DFT results

## quartz (silicon dioxide) (P3₂21), arsenic–germanium defect pair (As_Si–Ge_Si), charge 0, spin 1/2, about C1 symmetry, nucleus: O with 1 Si at 1.63 Å and 1 As at 1.81 Å, 1.81 Å from the atom with the most spin
HSE results
remark: this charge is never the stable one
principal ¹⁷O hyperfine value (smallest in size): -60.2 MHz
principal ¹⁷O hyperfine value (middle in size): -60.6 MHz
principal ¹⁷O hyperfine value (largest in size): -189 MHz
core-polarization part of the isotropic ¹⁷O hyperfine coupling: 34.9 MHz

## a free-standing (100) film of 6 cation layers cut from rutile (P42/mnm) TiO2, 2×2 cell, with 3 NH3 taken up on each face per 54 Å² cell
r2SCAN+rVV10 results
remark: not checked against measurements; sensitive to the arrangement of H
magnitude of the difference between its faces' vacuum levels: 0.01 eV
change in ionisation energy from the bare film (from the bulk band edge, mean of both faces): -2.84 eV

## SiGe (F4̄3m), knocked-on silicon atom, 11.9 eV PKA bonded to 4 Ge, 144-atom supercell, 0 K, recoil along [0.27 -0.77 1], 48° from the direction to a bonded neighbor, impact parameter 1.0 Å relative to the Si atom 3.8 Å ahead, single trajectory
RPBE on r2SCAN geometries results
remark: not checked against measurements
energy stored in the relaxed damage: 5.64 eV

## a-InGaZnO (In:Ga:Zn = 2:2:1), In atom (bonded to 5 O at 2.06 to 2.19 Å), pristine, quenched model 6
LAK on r2SCAN geometries results
remark: such values missed their lab check, which had only other elements; a learned potential made the glass
quadrupole coupling C_Q of ¹¹⁵In: 206 MHz

## the reaction acac* + NH3* → Hacac* + NH2* on Ru(10-11), Hacac: acetylacetone (enol), acac: acetylacetonate
harmonic transition-state theory on RPBE//rev-vdW-DF2 results
log10 of the forward rate constant in s⁻¹ (200 °C, per site at unit coverages): 0.8
log10 of the forward rate constant in s⁻¹ (300 °C, per site at unit coverages): 2.8
log10 of the forward rate constant in s⁻¹ (400 °C, per site at unit coverages): 4.2
log10 of the backward rate constant in s⁻¹ (300 °C, per site at unit coverages): 7.8

## monoclinic HfO2 (P21/c), F on O's site next to interstitial H, on the O site with 3 Hf neighbours at a mean 2.08 Å, net spin 1 μB at charge -1 and 0 μB at charge -2, in a metastable form at charge -2
r²SCAN results
remark: one charge is never the lowest (negative U); one charge would lose its carrier to a band; the host also self-traps holes; such values missed their lab check
emission width at 0 K (hole capture at charge -2): 0.46 eV

## N(CH3)2 adsorbed on Co/Si-terminated CoSi(100)
RPBE//rev-vdW-DF2 results
remark: the same calculation in rev-vdW-DF2 missed its lab check
formation energy (against CH4(g), NH3(g) and H2(g)): 1.93 eV

## reaction Ti(N(CH3)2)Cl* → TiCl* + N(CH3)2* on Al-terminated Al3Ti(110)
r2SCAN+rVV10//rev-vdW-DF2 results
remark: this method puts whole depositions too far uphill; may include the slab's own magnetism; the program warned about an electronic state
reaction energy (each species adsorbed separately): 0.37 eV

## aqueous cleavage of the Si-Si bond of SiH2-SiH2 in the ring SiH2(SiH2)4 (a cluster model of amorphous silicon) by F⁻, with 3 extra explicit water molecules and 1 M etchant, via an associative route
ωB97M-V/C-PCM//B3LYP-D4 results
remark: this method missed its lab check
Gibbs energy barrier at 25 °C (largest rise from the reactants or any minimum reached first): 76.7 kJ/mol
log10 of the Eyring rate per bond in s⁻¹ (25 °C, 1 mol/L of etchant): -0.6

## non-crystalline SiC hydrogenated to 42 at.% H (cell formula Si₄₀C₄₄H₆₀), reaction Si-H + NH3 → Si-NH2 + H2 of one molecule with one Si-H bond, at one 1.5 Å bond picked for a low transition state, with the attacked Si bonded to 1 H and 3 C, and the leaving H to 1 Si, with the molecule beside it, before it reacts
r2SCAN+rVV10 results
remark: the glass is a bond-switching model
distance from the attacked Si to the leaving H: 1.50 Å
distance from the attacked Si to the molecule's N: 3.30 Å
distance from the molecule's N to the transferred H: 1.02 Å
distance from the leaving H to the transferred H: 2.24 Å

## metallic rhodium (Rh) (Fm3̄m), O_i at the 1/2⟨110⟩ 60° dislocation, 1/2⟨110⟩(111) slip system, dislocation line along ⟨110⟩, one defect every 8.0 Å along the dislocation
GGA-PBEsol results
remark: the same calculation in r2SCAN missed its lab check in other metals
binding energy to the dislocation (positive if they attract): 1.41 eV

## the gas-phase dissociative electron attachment e⁻ + AlClBr → AlCl⁻ + Br
B2GP-PLYP-D3(BJ)//ωB97X-D3(BJ) results
remark: not checked against measurements
thermochemical threshold energy at 0 K: 2.25 eV

## a-InGaZnO₄ cooled at a rate of 3 × 10¹² K/s, O atom (bonded to 3 In and 1 Zn; 3.69 Å from the defect) at interstitial H (charge -1; as H on metal; nearest metals Zn at 1.8 Å, In at 2.0 Å, Zn at 2.1 Å, Ga at 3.1 Å and Ga at 3.4 Å)
LAK on r2SCAN geometries results
remark: such values missed their lab check; a learned potential made the glass; usually not the lowest form at this charge; includes a lasting rearrangement of the glass
quadrupole coupling C_Q of ¹⁷O: 2.34 MHz

## InMe3 adsorbed on bare β-Mo2N(001), coverage 0.69 per nm², reacted: split into InCH3 (on Mo) and 2 × CH3 (on Mo), 2 In-C bonds opened
rev-vdW-DF2 results
remark: the same calculation in r2SCAN+rVV10 missed its lab check; the surface is metastable, as it has a lower form; other products may be lower
reactive adsorption energy from the gas (negative if exothermic): -2.55 eV

## amorphous phase of IrSi, prepared by melt quenching, static atoms
PBEsol + Kubo-Greenwood results
remark: the same calculation in r2SCAN missed its lab check on glasses; the true value may be far higher, owing to localization; a learned potential made the glass
residual resistivity: 376 μΩ cm

## SnF₂Br⁺ formation from gas-phase SnF₃Br (e⁻ + SnF₃Br → SnF₂Br⁺ + F + 2e⁻)
B2GP-PLYP-D3(BJ)//ωB97X-D3(BJ) results
remark: not checked against measurements
thermochemical threshold energy at 0 K: 13.80 eV

## isolated neutral Cd–Sn atom pair, pair energy minus the sum of the isolated-atom energies, lowest state found
scalar-relativistic PBE0 results
remark: not checked against measurements
interaction energy (2.4 Å apart): -0.147 eV
interaction energy (2.6 Å apart): -0.558 eV

## Hf(MeCp)2Me(OMe) adsorbed on Si(100)-(2×1), with one Cl on each dimer atom, not dissociated, surface concentration 0.42E14 cm-2
rev-vdW-DF2//r2SCAN+rVV10 results
remark: not checked against measurements; at best metastable, as a reacted form is lower in r2SCAN+rVV10
adsorption energy (negative if bound): -0.53 eV

## the aqueous reaction H3PO4 + Zn(OH)(OGa(OH)2(H2O))(H2O)2 → P(O)(OH)2(OGa(OH)2(H2O)) + Zn(OH)2(H2O)2, undissociated molecules at 1 mol/L in pure water, no explicit solvent
ωB97M-V/C-PCM//B3LYP-D4 results
remark: checked against only a few measurements
Gibbs energy of reaction at 25 °C: 44.8 kJ/mol

## Ge-H cleavage by OH⁻(aq) in Ge(OH)₃-H, microsolvated by 3 extra waters, 1 mol/L etchant, associative route, not the most favorable path found
LC-ωPBE-D3(BJ)/SMD//B3LYP-D4 results
remark: this method missed its lab check; ωB97M-V's barriers for Ge and SiGe are far above those from measured etch rates
Gibbs energy barrier at 25 °C (largest rise from the reactants or any minimum reached first): 116.3 kJ/mol

## Si-doped polar orthorhombic HfO₂ (Pca2₁) with Si on 6.25% of cation sites, lattice-matched to the polar phase's (001) plane under +1% biaxial strain, own minimum-energy orientation, cation disorder from a single Hf₃₀Si₂O₆₄ SQS
r2SCAN+rVV10 results
effective coordination number of Si: 5.3
mean bond length of Si: 1.801 Å
effective coordination number of Hf: 6.3
mean bond length of Hf: 2.116 Å
effective coordination number of O: 3.1
mean bond length of O: 2.080 Å

## tantalum metal (Ta) (Im3̄m), vacancy-mediated migration of silver, occupying the Ta lattice site, associated with a missing Ta atom
PBEsol on r2SCAN geometries results
remark: not checked against measurements
migration barrier (in all three dimensions): 1.04 eV
top of the highest hop in which the guest moves (above the lowest guest-vacancy pair): 1.04 eV
solute-vacancy binding energy (positive if they attract): 0.31 eV

## tetragonal ZrO₂:Ti (P42/nmc, Ti at 9.38% of cations), fully relaxed, single Zr₂₉Ti₃O₆₄ SQS
GGA-PBEsol results
remark: not checked against measurements
shortest edge of the pseudocubic cell: 5.050 Å
middle edge of the pseudocubic cell: 5.059 Å
longest edge of the pseudocubic cell: 5.196 Å

## a-InGaZnO (In:Ga:Zn = 3:1:2), O atom (of those within 4 Å) whose 1s level changes most at an O vacancy (charge +2)
r2SCAN ΔSCF results
remark: not checked against measurements; a learned potential made the glass; some sites include a lasting rearrangement of the glass
scatter (1σ) of the core-level O 1s binding-energy shift (over 21 sites): 0.41 eV